First-principles data

When Bi<sub>6</sub>ThO<sub>12</sub> in P1, no. 1 is calculated with r²SCANh, the calculated E<sub>g</sub>^dir is 2.70 eV, the calculated band gap in the presence of spin-orbit coupling is 2.57 eV, the ρ<sub>calc</sub> is 9.24 g/cc and the energy above the convex hull of competing phases is 43 meV/atom. When ZnIn2SiN4 in Pc is calculated with HSE06, the calculated E<sub>g</sub>^dir is 2.30 eV. When MnF<sub>3</sub> (manganic fluoride) in R-3c, no. 167 is calculated with HSE06, the calculated E<sub>g</sub>^dir is 1.17 eV. When KLu<sub>2</sub>CuO<sub>4</sub> in P-3m1, no. 164 is calculated with HSE06, the calculated E<sub>g</sub>^dir is 4.26 eV and the calculated band gap in the presence of spin-orbit coupling is 3.96 eV.